DFT results

DFT (r2SCAN) run on trigonal TaMo4CN4 [P3m1, #156], phosphorus-on-carbon substitution, 1-in-4 replacement finished: near-Fermi-level density of states (DOS, window half-width ≈ 0.4 eV) = 0.412 states/eV per atom